First-principles data

| crystal | space group | case | method | remark | result |
|---|---|---|---|---|---|
| Zr segregated at the Σ9 (221)[1-10] symmetric tilt grain boundary in fcc Cu | - | substitutional at the most open Cu site, one solute per 0.77 nm² | DFT-r2SCAN | this method missed its lab check | impurity segregation energy with respect to the substitutional position in bulk Cu (negative = attractive) -0.75 eV |
| Al | Fm-3m, #225 | boron in an interstitial position (B_i), P_B2H6 = P_H2 = 1 bar, solid solution only, compounds not considered | DFT-r2SCAN | this method missed its lab check on heats of solution | base-10 logarithm of the solid solubility of boron at 100 °C in atoms per matrix atom -14.5; base-10 logarithm of the solid solubility of boron at 400 °C in atoms per matrix atom -5.7 |
| wurtzite GaN | - | tin-vacancy pair (Sn_Ga–V_Ga), charge -1, spin 1/2, about C1 symmetry, nucleus: N with 4 Ga at 1.94 to 1.96 Å, 2.97 Å from the atom with the most spin, the lower in isotropic coupling's size of 2 such | DFT-HSE06 | - | nitrogen-14 hyperfine interaction tensor eigenvalue closest to zero 3.14 MHz; nitrogen-14 hyperfine interaction tensor eigenvalue with the middle absolute value 3.14 MHz; largest-magnitude principal component of the nitrogen-14 hyperfine interaction 8.98 MHz; part of the ¹⁴N hyperfine constant a_iso due to core-electron spin polarization -1.81 MHz |
| TiAlN2 | I41/amd | H migration by the interstitial mechanism | PBEsol on rescaled r2SCAN geometries | not checked against measurements | migration barrier for 3D diffusion without ZPE correction 0.34 eV; migration energy Em for three-dimensional diffusion including r2SCAN ZPE 0.25 eV |
| gas-phase reaction PtCl2(CO)2 + HI → PtClI(CO)2 + HCl | - | - | transition-state theory with Eckart tunneling on r2SCAN-D4//ωB97X-D3(BJ) | the same calculation in ωB97M-V missed its lab check on rates | log10(k∞/cm³ molecule⁻¹ s⁻¹) at 100 °C -18.5; log10(k∞/cm³ molecule⁻¹ s⁻¹) at 200 °C -17.4; log10(k∞/cm³ molecule⁻¹ s⁻¹) at 300 °C -16.6; log10(k∞/cm³ molecule⁻¹ s⁻¹) at 400 °C -16.1 |
| In-Ga-Zn oxide (amorphous, 3:2:1 metal atomic ratio) | - | In atom (bonded to 4 O and 1 H; to 5 O without the defect; 1.89 Å from the defect) at interstitial H (charge -1; as H on metal; nearest metals Zn at 1.8 Å, In at 1.9 Å, Ga at 2.9 Å, Zn at 3.1 Å and In at 3.1 Å) | HSE06 on r2SCAN geometries | such values missed their lab check, which had only other elements; a learned potential made the glass; usually not the lowest form at this charge | ¹¹⁵In nuclear quadrupole coupling constant (C_Q) 264 MHz |
| S on the Al site at the coincidence interface between NiAl(110) and O-terminated α-quartz SiO2(0001) | - | solute replacing Al, d = 1.8 Å from the interface plane, solute density 1/1.74 nm⁻², coincidence cell 15:8, twist 30°, ε(SiO2) = 2.9%, 0.8% | DFT-r2SCAN | not checked against measurements; an idealized interface, with no sites tried inside the SiO2; the partner has distorted; the solute has traded sites with a host atom; the solute relaxes over 1 Å off that site | impurity segregation energy with respect to a substitutional lattice site in bulk NiAl (negative if bound) -2.81 eV |
| atomic I adsorbed on Si-terminated PtSi(011) (axes b < a < c) precovered with 3.8 CH2CHCH2 per nm² | - | 1.58 nm² of surface per periodic cell | rev-vdW-DF2 | this method missed its lab check on clean surfaces | energy of adsorption (negative = exothermic) -2.47 eV; change in E_ads with respect to the pristine surface (positive = less strongly bound) 0.25 eV |